DFT results

When the neutral nickel vacancy (Vac_Ni) in Fe2NiV in P4/mmm (32-atom host supercell, chemical potentials taken from the elemental phases) is calculated with PBEsol (remark: doubtful), the defect formation enthalpy ΔHf is 2.50 eV.

We ran MACE-MPA-0 (machine-learned potential) on the neutral phosphorus vacancy (VP) (next to 4 B) in AlAsB2P2 in P2_1 (48-atom host supercell, chemical potentials taken from the elemental phases) and found that its defect formation enthalpy ΔHf is 2.60 eV.

We ran r²SCAN on the neutral hafnium vacancy (VHf) (next to 2 Ga, 2 Hf and 10 Zn) in GaHf2Zn3 in Pmm2 (36-atom host supercell, chemical potentials taken from the elemental phases) and found that its defect formation enthalpy ΔHf is 2.65 eV.

When a neutral Ir vacancy in Ru3Ir2Cu2Al3 in P-1 (30-atom cell, from the pure elements) is calculated with PET-OMat-S (machine-learned potential), the defect formation enthalpy ΔHf is 1.37 eV.

We ran MACE-MPA-0 (machine-learned potential) on neutral titanium on the niobium site (TiNb) in CN4NbTi4 in I4/mmm (50-atom host supercell, chemical potentials taken from the elemental phases) and found that its defect formation enthalpy ΔHf is -0.93 eV.

We ran MS-B86bl on the neutral cadmium vacancy (VCd) (site 4 of 4) in Cd4HgSe8Zn3 in Cm (32-atom host supercell, chemical potentials taken from the elemental phases) (remark: doubtful: it includes the strain energy of another functional's geometry) and found that its defect formation enthalpy ΔHf is 2.86 eV.

When a neutral xenon interstitial (Xe_i) in TeY8 in P-62m (27-atom supercell, Y-rich conditions) is calculated with r²SCAN, the defect formation enthalpy ΔHf is 4.34 eV.

When neutral zinc on the cadmium site (ZnCd) in CdMgO4Zn2 in I-4 (32-atom host supercell, chemical potentials taken from the elemental phases) is calculated with MS0 (remark: doubtful: it includes the strain energy of another functional's geometry), the defect formation enthalpy ΔHf is -0.88 eV.